DFT results

When a native O interstitial (O$_\text{i}$) in monoclinic lanthanum tantalate (P2$_{1}$/c) is calculated with r2SCAN with HSE06 band edges (remark: further charges may be stable), the zero-phonon line for electron capture in charge state -1 is 2.52 eV, the Franck-Condon shift d$_{FC}$ for capture of an electron by a center of charge -1 is 1.10 eV, the photoluminescence peak energy for radiative recombination of a conduction-band electron with the defect in charge state -1 is 1.42 eV and the full width at half maximum of the emission band at 300 K for electron capture at charge -1 is 0.70 eV.

When a Nb-on-Li antisite defect (NbLi) in lithium orthoniobate (P2/c) (site multiplicity 2, Wyckoff letter e, coordinates 0 0.09 0.25) is calculated with r2SCAN with HSE06 band edges (remark: further charges may be stable), the no-phonon line energy for hole trapping by the defect in charge state +2 is 3.49 eV, the Franck–Condon shift for hole capture at charge +2 is 1.10 eV, the mean phonon energy E$_{ph}$ for capture of a hole by the +2 charge state is 66 meV, the Huang–Rhys factor (lower bound) for hole capture in the +2 charge state is 16.8, the classical hole capture barrier from the configuration coordinate diagram (initial charge +2) is 1.29 eV and the peak emission energy E$_{em}$ for hole capture at charge +2 (if radiative) is 2.39 eV.

We ran r2SCAN+rVV10 with HSE06 band edges on Sn replacing Bi (SnBi) in Bi2 O10 Te2 W1 (C2/c) and found that its no-phonon line energy for hole trapping by the defect in charge state -1 is 1.98 eV, its Franck–Condon shift for hole capture at charge -1 is 0.86 eV, its mean phonon energy E$_{ph}$ for capture of a hole by the -1 charge state is 52 meV, its Huang–Rhys factor (lower bound) for hole capture in the -1 charge state is 16.7, its classical hole capture barrier from the configuration coordinate diagram (initial charge -1) is 0.37 eV and its peak emission energy E$_{em}$ for hole capture at charge -1 (if radiative) is 1.12 eV.

When Ni replacing In (NiIn) in As3 In4 P1 (P-43m) is calculated with r2SCAN+rVV10 with HSE06 band edges (remark: further charges may be stable), the no-phonon line energy for hole trapping by the defect in charge state -1 is 0.34 eV, the Franck–Condon shift for hole capture at charge -1 is 0.12 eV, the mean phonon energy E$_{ph}$ for capture of a hole by the -1 charge state is 21 meV, the Huang–Rhys factor (lower bound) for hole capture in the -1 charge state is 5.4, the classical hole capture barrier from the configuration coordinate diagram (initial charge -1) is 0.11 eV and the peak emission energy E$_{em}$ for hole capture at charge -1 (if radiative) is 0.22 eV.

We ran r2SCAN with HSE06 band edges on Co replacing In (CoIn) in CaFe2O4-type strontium indate (multiplicity 4, Wyckoff letter c, fractional position 0.08, 0.25, 0.89) (remark: further charges may be stable) and found that its no-phonon line energy for hole trapping by the defect in charge state 0 is 1.75 eV, its Franck–Condon shift for hole capture at charge 0 is 0.64 eV, its mean phonon energy E$_{ph}$ for capture of a hole by the 0 charge state is 47 meV, its Huang–Rhys factor (lower bound) for hole capture in the 0 charge state is 13.5, its classical hole capture barrier from the configuration coordinate diagram (initial charge 0) is 0.48 eV and its peak emission energy E$_{em}$ for hole capture at charge 0 (if radiative) is 1.11 eV.

When Nb replacing Zr (NbZr) in barium zirconate (R-3c) is calculated with r2SCAN with HSE06 band edges (remark: further charges may be stable), the no-phonon line energy for hole trapping by the defect in charge state 0 is 3.85 eV, the Franck–Condon shift for hole capture at charge 0 is 0.94 eV, the mean phonon energy E$_{ph}$ for capture of a hole by the 0 charge state is 82 meV, the Huang–Rhys factor (lower bound) for hole capture in the 0 charge state is 11.5, the classical hole capture barrier from the configuration coordinate diagram (initial charge 0) is 2.23 eV and the peak emission energy E$_{em}$ for hole capture at charge 0 (if radiative) is 2.90 eV.